Calculated properties

Nb<sub>3</sub>Rh<sub>7</sub> (C2/m, monoclinic), (100) surface plane, t<sub>film</sub> = 13.7 Å by r²SCAN+D3(BJ)-ATM => DOS within ~0.2 eV of E<sub>F</sub> 0.680 states/eV per atom
InTeS (Cmcm, orthorhombic), (100) surface plane, t<sub>film</sub> = 7.8 Å by r2SCAN (remark: doubtful) => DOS within ~0.2 eV of E<sub>F</sub> 0.324 states/eV per atom
ZrCd (P4/nmm, tetragonal), (110) surface plane, t<sub>film</sub> = 8.7 Å by PBEsol => DOS within ~0.2 eV of E<sub>F</sub> 0.855 states/eV per atom
CaNi<sub>2</sub> (P6<sub>3</sub>/mmc, hexagonal), (10-10) surface plane, t<sub>film</sub> = 8.6 Å by HSE03 => DOS within ~0.2 eV of E<sub>F</sub> 0.750 states/eV per atom
CoPt<sub>3</sub>Ni<sub>3</sub> (R3m, rhombohedral), (11-20) surface plane, t<sub>film</sub> = 5.3 Å by PBEsol => DOS within ~0.2 eV of E<sub>F</sub> 1.622 states/eV per atom, spin polarisation near the Fermi level -63.85 %, largest on-site spin moment 2.055 μ_B
Zr<sub>2</sub>Co<sub>2</sub>Al (Immm, orthorhombic), (100) surface plane, t<sub>film</sub> = 6.0 Å by LDA => DOS within ~0.2 eV of E<sub>F</sub> 1.053 states/eV per atom
MgYAu4Zn2 (R-3m), (11-20) surface, 4.5 Å film by r2SCAN (remark: doubtful) => DOS within ~0.2 eV of E<sub>F</sub> 0.485 states/eV per atom
PdNi<sub>2</sub>Au<sub>3</sub>Sn<sub>6</sub> (P-3m1, trigonal), (10-10) surface plane, t<sub>film</sub> = 10.7 Å by r2SCAN => DOS within ~0.2 eV of E<sub>F</sub> 0.483 states/eV per atom
PdRhSe<sub>3</sub> (R-3, rhombohedral), (10-10) surface plane, t<sub>film</sub> = 7.3 Å by PBEsol => DOS within ~0.2 eV of E<sub>F</sub> 0.607 states/eV per atom
K<sub>2</sub>IrBr<sub>6</sub> (C2/m, monoclinic), (001) surface plane, t<sub>film</sub> = 11.9 Å by PBEsol => DOS within ~0.2 eV of E<sub>F</sub> 0.782 states/eV per atom, spin polarisation near the Fermi level -46.19 %, largest on-site spin moment 0.499 μ_B
ScZrP<sub>2</sub> (R-3m, rhombohedral), (11-20) surface plane, t<sub>film</sub> = 9.2 Å by HSE06 => DOS within ~0.2 eV of E<sub>F</sub> 0.243 states/eV per atom
TiNb<sub>2</sub>Cu (P4mm, tetragonal), (110) surface plane, t<sub>film</sub> = 6.9 Å by HSE06 => DOS within ~0.2 eV of E<sub>F</sub> 0.732 states/eV per atom
TaW<sub>2</sub>Mo<sub>4</sub> (I4mm, tetragonal), (110) surface plane, t<sub>film</sub> = 11.1 Å by vdW-DF2 (remark: doubtful) => DOS within ~0.2 eV of E<sub>F</sub> 0.743 states/eV per atom
Y<sub>3</sub>As<sub>2</sub>Bi (P-3m1, trigonal) by MGGAC => DOS within ~0.2 eV of E<sub>F</sub> 0.135 states/eV per atom
NpOs2Si2 (I4/mmm) by HISS => DOS within ~0.2 eV of E<sub>F</sub> 0.369 states/eV per atom, spin polarisation near the Fermi level 2.71 %, largest on-site spin moment 3.706 μ_B
Hf2MoRu (P4/mmm) by mBEEF => DOS within ~0.2 eV of E<sub>F</sub> 0.795 states/eV per atom, mean magnitude of the group velocity on the Fermi surface 5.273 10⁵ m/s
TaNiGe (Pnma, orthorhombic), (001) surface plane, t<sub>film</sub> = 7.1 Å by HSEsol => DOS within ~0.2 eV of E<sub>F</sub> 0.508 states/eV per atom
Y<sub>3</sub>PdAl<sub>3</sub>Si<sub>2</sub>, (10-10) film, slab thickness of about 12 Å, surface indexed in the ordered cell by HISS => DOS within ~0.2 eV of E<sub>F</sub> 0.182 states/eV per atom
Ca<sub>2</sub>Ag (P-62m, hexagonal), (10-10) surface plane, t<sub>film</sub> = 21.2 Å by r2SCAN (remark: doubtful) => DOS within ~0.2 eV of E<sub>F</sub> 0.758 states/eV per atom
alpha-TiCl<sub>3</sub>, sheet, thickness 1 layer by r²SCAN+D3(BJ) (remark: doubtful: the run may have ended in a false, metastable or unconverged electronic or spin state) => DOS within ~0.2 eV of E<sub>F</sub> 0.878 states/eV per atom, spin polarisation near the Fermi level 100 %
SrRhGa (P4/nmm, tetragonal), (100) surface plane, t<sub>film</sub> = 8.7 Å by r²SCAN+SOC (remark: doubtful) => DOS within ~0.2 eV of E<sub>F</sub> 0.465 states/eV per atom
YFeO<sub>3</sub> orthoferrite, (001) surface plane, t<sub>film</sub> = 5.1 Å by r2SCAN => DOS within ~0.2 eV of E<sub>F</sub> 0.293 states/eV per atom, spin polarisation near the Fermi level -46.65 %, largest on-site spin moment 3.215 μ_B
Co<sub>2</sub>AgCu (I4/mmm, tetragonal), (100) surface plane, t<sub>film</sub> = 8.9 Å by LDA (remark: doubtful) => DOS within ~0.2 eV of E<sub>F</sub> 1.360 states/eV per atom, spin polarisation near the Fermi level -77.85 %
KRh<sub>2</sub>P<sub>2</sub> (I4/mmm, tetragonal), (101) surface plane, t<sub>film</sub> = 3.7 Å by vdW-DF-cx => DOS within ~0.2 eV of E<sub>F</sub> 0.921 states/eV per atom